First-principles data

* trigonal GeO2(10-11)/AlSb(110) heterojunction: r2SCAN+rVV10 with HSE06 band edges valence offset (film less substrate) -3.60 eV, conduction offset (film less substrate) 0.275 eV
* LiCl(100)/InNbO4(010) heterojunction: r2SCAN+rVV10 with HSE06 band edges valence offset (film less substrate) 0.0232 eV, conduction offset (film less substrate) 3.05 eV
* R-3m Sr3P2O8(01-12) on R3m GeTe(11-20): r2SCAN+rVV10 with HSE06 band edges valence offset (film less substrate) -3.48 eV, conduction offset (film less substrate) 3.34 eV
* cubic GeTe(110)/Ge(110) heterojunction, lattice match 2: r2SCAN+rVV10 with HSE06 band edges valence offset (film less substrate) 0.0986 eV, conduction offset (film less substrate) -0.291 eV
* ScF3(110)/monoclinic Ga2O3(100) heterojunction: r2SCAN+rVV10 with HSE06 band edges valence offset (film less substrate) -2.45 eV, conduction offset (film less substrate) 2.18 eV
* Cu2HgSiTe4(110)/GeSe(100) heterojunction: r2SCAN+rVV10 with HSE06 band edges valence offset (film less substrate) 0.173 eV, conduction offset (film less substrate) -0.465 eV
* SrIn2O4(100)/MoSe2(0001) heterojunction: r2SCAN+rVV10 with HSE06 band edges valence offset (film less substrate) -1.41 eV, conduction offset (film less substrate) 0.678 eV
* SrGeTeO6(11-22)/Mg2Ge(111) heterojunction: r2SCAN+rVV10 with HSE06 band edges valence offset (film less substrate) -3.96 eV, conduction offset (film less substrate) 0.860 eV
* Ba4Ta2O9(0001)/AlN(0001)A heterojunction: r2SCAN+rVV10 with HSE06 band edges valence offset (film less substrate) -1.95 eV, conduction offset (film less substrate) -2.00 eV
* K2SnCl6(100)/BaTe(100) heterojunction: r2SCAN+rVV10 with HSE06 band edges valence offset (film less substrate) -2.79 eV, conduction offset (film less substrate) -1.14 eV
* MgS(100)/LiF(100) heterojunction, lattice match 2: r2SCAN+rVV10 with HSE06 band edges valence offset (film less substrate) 4.62 eV, conduction offset (film less substrate) -3.40 eV
* YF3(010)/Ba2SnO4(001) heterojunction: r2SCAN+rVV10 with HSE06 band edges valence offset (film less substrate) -5.98 eV, conduction offset (film less substrate) -0.0832 eV
* CaZrO3(010)/InGaO3(11-20) heterojunction: r2SCAN+rVV10 with HSE06 band edges valence offset (film less substrate) -0.997 eV, conduction offset (film less substrate) 1.34 eV
* TlBr(110)/CuGaS2(101) heterojunction: r2SCAN+rVV10 with HSE06 band edges valence offset (film less substrate) -1.34 eV, conduction offset (film less substrate) -1.67 eV
* MnPS3(001)/SrMg2As2(0001) heterojunction: r2SCAN+rVV10 with HSE06 band edges valence offset (film less substrate) -2.38 eV, conduction offset (film less substrate) -1.25 eV
* LaSeF(0001)/InP(111)A heterojunction, lattice match 3: r2SCAN+rVV10 with HSE06 band edges valence offset (film less substrate) -0.219 eV, conduction offset (film less substrate) 0.847 eV
* Ag2SiO3(011)/TiO2(100) (P42/mnm) heterojunction: r2SCAN+rVV10 with HSE06 band edges valence offset (film less substrate) 0.670 eV, conduction offset (film less substrate) -0.685 eV
* hexagonal GaN(10-10)/YVO4(110) heterojunction: r2SCAN+rVV10 with HSE06 band edges valence offset (film less substrate) 1.42 eV, conduction offset (film less substrate) 0.161 eV
* Pb2ZrTiO6(100) [perovskite (110)]/SrBiO3(010) heterojunction: r2SCAN+rVV10 with HSE06 band edges valence offset (film less substrate) -0.774 eV
* AlTaO4(001)/GeS(100) heterojunction: r2SCAN+rVV10 with HSE06 band edges valence offset (film less substrate) -4.15 eV, conduction offset (film less substrate) -0.858 eV
* P63mc BeO(10-10) on I-43m Li3NbO4(100): r2SCAN+rVV10 with HSE06 band edges valence offset (film less substrate) -0.148 eV, conduction offset (film less substrate) 3.96 eV
* ZnTe(110)/Cu3NbS4(110) heterojunction: r2SCAN+rVV10 with HSE06 band edges valence offset (film less substrate) 0.521 eV, conduction offset (film less substrate) -0.0234 eV
* AgYTe2(001)/KHgF3(100) heterojunction: r2SCAN+rVV10 with HSE06 band edges valence offset (film less substrate) 1.92 eV, conduction offset (film less substrate) 1.19 eV
* cubic CdS(100)/MgO(100) heterojunction: r2SCAN+rVV10 with HSE06 band edges valence offset (film less substrate) 0.746 eV, conduction offset (film less substrate) -3.84 eV